ordered Ba0.5Sr0.5F2 (space group P4/mmm) / DFT-PBE / min. optical phonon freq. at Γ (imag. as negative): 101.3 cm^-1 / average high-frequency dielectric constant: 2.281 / static refractive index n(0) averaged over directions: 1.510 / birefringence (ne − no): 0.003